Calculated properties

When Sr2PtGaN (P21/m) is calculated with r²SCAN, the computed band gap is 0.00 eV.

When La2Ni8As (Amm2) is calculated with r²SCAN, the computed band gap is 0.00 eV.

We ran HSE on ordered Fr2K0.5Li0.5GaF6 (R-3m) and found that its computed band gap is 8.12 eV.

When BaPt2Cu (R3m) is calculated with r²SCAN, the computed band gap is 0.00 eV.

When HgHfF6 (R-3) is calculated with r²SCAN, the computed band gap is 4.22 eV.

When TiNb2Se4S2 (R3m) is calculated with HSE, the computed band gap is 0.00 eV.

When Co2O(PO4) (C2/c) is calculated with HSE, the computed band gap is 2.29 eV.

When SrAg3Zn (P63/mmc) is calculated with r²SCAN, the computed band gap is 0.00 eV.

We ran HSE on Bi3Mn2O7 (Cm) and found that its computed band gap is 1.57 eV.

We ran r²SCAN+rVV10 on RbTlCdBr4 (P21/m) and found that its computed band gap is 3.83 eV.

When Tb3CuSiSe7 (P63) is calculated with HSE (remark: 4f levels left out), the computed band gap is 2.35 eV.

When Ba6PtTi5O18 (P3m1) is calculated with HSE, the computed band gap is 3.54 eV.

We ran HSE on TlBa2Cu2CmO7 (Pmm2) and found that its computed band gap is 2.17 eV.

We ran HSE on RbLiSeF6 (P312) and found that its computed band gap is 5.66 eV.

When ordered Cd0.2Zn0.8Se0.8S0.2 (Imm2) is calculated with HSE, the computed band gap is 2.30 eV.

When KSnIO6 (P312) is calculated with r²SCAN, the computed band gap is 3.10 eV.